DFT results

Within r2SCAN+rVV10, rhombohedral MoS2(0001) covered by bcc W(110) (remark: this method failed a lab check: work of separation) is found to have a work of separation of 1.59 J m-2.

Within r2SCAN, Ni3Sb/AlAs(001) is found to have a specific interfacial energy of 1.05 J m-2.

1L phosphorene supported on Cu3Au(111) was studied in r2SCAN+rVV10, where its work per unit area to rigidly separate the interface equals 1.200 J m-2, its out-of-plane spacing between the 2D layer and the electrode equals 2.338 Å, its work function Φ of the contact equals 4.990 eV and its shift of the vacuum level caused by the 2D overlayer equals -0.399 eV.

cubic Mg2Ge(111) covered by orthorhombic SnS(100) was studied in r2SCAN+rVV10, where its work of separation equals 0.60 J m-2, its d_min (film–substrate) equals 2.63 Å and its interfacial dipole equals 0.47 eV.